Q: What does B3LYP-D4/C-PCM give for the third TS of the aqueous Si(CH3)(NH2)2-NHSiH3 + H3PO4 reaction (Si-N bond-breaking pathway, cluster model of SiCN) (3 further explicit waters, etchant at 1 mol/L, associative path; at this point: 2 H transfers)?
A: The Si-N distance (bond to the leaving group) is 1.823 Å and the magnitude of the imaginary frequency is 951 cm-1.

Q: What does transition-state theory on optB88-vdW//r2SCAN+rVV10 give for the reaction O-H* + HfCp2Me2 → O-Hf(C5H5)2Me* + CH4 (HfCp2Me2 = bis(cyclopentadienyl)dimethylhafnium) on a-Ta2O5 with an OH site density of 4.7 sites/nm² (1.27 nm² surface unit cell, gas-phase pressure of 10 Pa) (remark: not checked against measurements; one patch of a glass that a learned potential made; the slab has a lower form)?
A: The Arrhenius activation energy of desorption of the gaseous product (250 °C) is 0.19 eV and the log10 of the rate constant of desorption of the gaseous product in s⁻¹ (250 °C) is 11.3.